DFT results

Formula, System, Method, Remark, Result
reaction Al(CH3CH(CH2)CH3)3I* + Cu* → Al(CH3CH(CH2)CH3)2I* + Cu(CH3CH(CH2)CH3)* on Al/Cu-terminated θ-CuAl2(101), -, optB88-vdW//rev-vdW-DF2, this method puts whole depositions too far uphill; a bond is so stretched that an adsorbate may be little more than its pieces, reaction energy (each species adsorbed separately) -0.20 eV
β-Si3N4(10-10) with 4.5 × 10¹⁴ NH2/cm² and 4.5 × 10¹⁴ NH/cm², "etch step (*N)SiF3 + HF(g) + HF(g) → *NH + HF(g) + SiF4(g) (HF breaking the last Si-N back bond, with a second HF as the proton's relay; once the site has reacted with 2 HF; the site also has a dative bond to *NH2), 1.32 nm² supercell", HSE06-D3(BJ)//r2SCAN+rVV10, not checked against measurements, reaction energy (from the separated reactants to the separated products) -0.26 eV
reaction Ni(NO)* → Ni* + NO* on Ni/Si-terminated NiSi(010) (axes b < a < c), -, rev-vdW-DF2, this method puts whole depositions too far uphill, reaction energy (each species adsorbed separately) -0.51 eV
cleavage reaction N2H4(a) → 2 NH2(a) on the NH-covered Mo(321) facet (12.6 NH per square nanometre), 1.11 nm² surface supercell, optB88-vdW//rev-vdW-DF2, not checked against measurements, reaction energy (each species adsorbed separately) -3.94 eV
SiHF3(a) → SiF3(a) + H(a) on the Rh(100) facet, -, optB88-vdW//rev-vdW-DF2, not checked against measurements, reaction energy (each species adsorbed separately) -1.30 eV
dissociation step *CH3NH2 → *CH3 + *NH2 on the (0001) facet of Ti5Si3 terminated by both Si and Ti, -, optB88-vdW//rev-vdW-DF2, not checked against measurements; the program warned about an electronic state, reaction energy (each species adsorbed separately) -1.89 eV
the reaction Al(CH3)2Cl* + Ti(CH3)Cl3* → Al(CH3)2Cl2* + Ti(CH3)Cl2* on Al-terminated Al3Ti(110), -, rev-vdW-DF2, this method puts whole depositions too far uphill; an adsorbate has partly split, reaction energy (each species adsorbed separately) 0.27 eV
Ta(CH3O)2N* + CH3OH* formation from Ta(CH3OH)(CH3O)2N* on the (10-11) plane of ε-TaN with a terminating N layer, -, r2SCAN+rVV10//rev-vdW-DF2, this method puts whole depositions too far uphill, reaction energy (each species adsorbed separately) -0.70 eV
reaction Si3H8* → SiH3SiH2* + SiH3* on Si-terminated CoSi2(111) precovered with 2.7 Me-amd per nm², "1.49 nm² cell, Me-amd: N,N'-dimethylacetamidinate", r2SCAN+rVV10//rev-vdW-DF2, "not checked against measurements; the layer rearranges into a higher form than its reference, and a lower one may exist; the layer has a lower arrangement that the search missed", reaction energy (each species adsorbed separately) -1.26 eV
cyclo[CH(SiCl3)CHCHCHCH]* → cyclo[CH(SiCl2)CHCHCHCH]* + Cl* on the Si/Ti-terminated C54-TiSi2(131) surface (axes a < b < c), -, r2SCAN+rVV10//rev-vdW-DF2, not checked against measurements, reaction energy (each species adsorbed separately) -2.09 eV
otherwise H-terminated Ge(110), "reaction GeCl2(g) → GeCl2* (addition to dangling bonds; the Ge atom bridges the two sites) at two bonded surface atoms (bare Ge and bare Ge), surface cell area 1.36 nm²", HSE06-D3(BJ)//r2SCAN+rVV10, not checked against measurements, reaction energy (from the separated reactants to the product) -1.10 eV
dissociation step *RuCl(CO)2 → *RuCl(CO) + *CO on the (110) facet of RuAl terminated by both Al and Ru, -, optB88-vdW//rev-vdW-DF2, this method puts whole depositions too far uphill, reaction energy (each species adsorbed separately) -0.18 eV
Al3O3N glass, "reaction Al-N + H2 → Al-H + H-N of one molecule with one Al-N bond, attack at Al bearing 1 O and 3 N, at one 2.04 Å bond selected for a low-energy TS, leaving N attached to 4 Al with its other bonds at 107°, 110° and 112° to this one", r2SCAN+rVV10, this method missed its lab check on reaction energies; a learned potential made the glass; the search is unsure in glasses with a metal, "reaction energy (from the free gas and the empty glass, negative if favourable) 0.31 eV"
the reaction SiH3CH3* → CH3* + SiH3* on Si-terminated hexagonal MoSi2(10-11), -, rev-vdW-DF2, not checked against measurements, reaction energy (each species adsorbed separately) -0.73 eV
OH-functionalized amorphous SiO2 (4.1 groups/nm²), "reaction (O)2Zr(NMe2)2* + H2O → (O)2Zr(NMe2)(OH)* + HNMe2 (co-reactant's ligand exchange; following O-H* + Zr(NMe2)4 → O-Zr(NMe2)3* + HNMe2 and then O-H* + O-Zr(NMe2)3* → (O)2Zr(NMe2)2* + HNMe2; the grafted Zr is bonded to two O and one OH of the surface), 1.45 nm² surface cell", HSE06-D3(BJ)//r2SCAN+rVV10 with a ωB97M-V cluster correction, not checked against measurements; one patch of a glass that a learned potential made, "reaction energy (from the separated reactants to the separated products) -0.57 eV; reaction energy (from the separated reactants to the adsorbed products, before desorption) -1.71 eV; desorption energy of the gaseous product 1.14 eV"
otherwise clean InP(111)A-2x2, "reaction H2(g) + Cl* → H* + HCl(g) (exchange with a surface group; the molecule's H atom bonds to the surface group's Cl atom, and the rest of the molecule stays on the surface) at a surface In atom, H on an adjacent P, 1.80 nm² surface cell", ωB97M-V//r2SCAN+rVV10, not checked against measurements, reaction energy (from the separated reactants to the separated products) 1.27 eV